Simulation summary

| formula | space group | method | remark | highest phonon wavenumber at q = 0 (without LO–TO splitting) [cm⁻¹] |
|---|---|---|---|---|
| AuTi4Zn3 | P4/mmm, no. 123 | SevenNet-l3i5 (machine-learned potential) | without LO-TO splitting | 260 |
| CuInSbO4 | Imma | PBEsol | without LO-TO splitting | 453 |